First-principles data

amorphous HfO2 with 6.7 OH per nm², after adsorbing 3.3 HF per nm², removal of one surface atom as HfF4(g), 1.20 nm² cell
functional: RPBE//r2SCAN+rVV10
remark: not checked against measurements; a rebuilt layer, which a real surface needn't reach; an upper bound; one patch of a glass that a learned potential made
removal energy at the easiest site found, with any ligands taken from the surface: 2.54 eV

initially clean α-Al2O3(0001) surface after adsorption of 10.2 HCl molecules per nm², removal of one surface atom as H2O(g), surface area of 1.37 nm² per cell
functional: HSE06//r2SCAN+rVV10
remark: not checked against measurements; a rebuilt layer, which a real surface needn't reach; an upper bound
removal energy at the easiest site found, with any ligands taken from the surface: 1.53 eV

H adsorbed on clean TiN(100), coverage 1.4 nm⁻², removal of one surface atom as TiH(g), surface area of 0.71 nm² per cell
functional: RPBE//r2SCAN+rVV10
remark: not checked against measurements; an upper bound
removal energy at the easiest site found, with any ligands taken from the surface: 7.24 eV

bare buckled-dimer Si(100), p(2×2) cell, following fluorine adsorption to 6.8 × 10¹⁴ cm⁻², removal of one surface atom as SiF4(g), surface area of 1.18 nm² per cell
functional: r2SCAN+rVV10
remark: not checked against measurements; an upper bound
removal energy at the easiest site found, with any ligands taken from the surface: 4.25 eV

Cl adsorbed on clean RuAl(110), coverage 16.0 nm⁻², removal of one surface atom as RuCl4(g), surface area of 1.00 nm² per cell
functional: RPBE//r2SCAN+rVV10
remark: not checked against measurements; a rebuilt layer, which a real surface needn't reach; an upper bound; its electronic state is in doubt; r2SCAN+rVV10's magnetism here may be an artefact
removal energy at the easiest site found, with any ligands taken from the surface: 2.08 eV

fluorinated MgO(111), with 13.1 bridging F per nm², after replacing 6.6 O per nm² by 2 F each, removal of one surface atom as MgF2(g), 0.92 nm² cell
functional: rev-vdW-DF2//r2SCAN+rVV10
remark: not checked against measurements; a rebuilt layer, which a real surface needn't reach; an upper bound
removal energy at the easiest site found, with any ligands taken from the surface: 4.27 eV

0.25 ML O(hcp)-(2×2)/Ru(0001) + 4.0 F(ads) per nm², removal of one surface atom as RuO2F2(g), surface area of 1.01 nm² per cell
functional: r2SCAN+rVV10
remark: not checked against measurements; an upper bound
removal energy at the easiest site found, with any ligands taken from the surface: 8.81 eV

hydroxylated (111) surface of bixbyite In2O3 with 3.4 bridging OH groups per nm², following adsorption of 3.4 HCl per nm², removal of one surface atom as InCl3(g), surface area of 1.78 nm² per cell
functional: RPBE//r2SCAN+rVV10
remark: not checked against measurements; a rebuilt layer, which a real surface needn't reach; an upper bound
removal energy at the easiest site found, with any ligands taken from the surface: 1.39 eV